First-principles data

Q: What does r2SCAN+D4 give for SbSeS [Cm, no. 8] (remark: doubtful: it includes the strain energy of another functional's geometry)?
A: The energy of mixing from SbSe2 and SbS2 in the C2/m structure is 8.405 meV/atom.

Q: What does r2SCAN+D4 give for Sb2SeS3 [Cm, no. 8] (remark: doubtful: it includes the strain energy of another functional's geometry)?
A: The energy of mixing from SbSe2 and SbS2 in the C2/m structure is -1.462 meV/atom.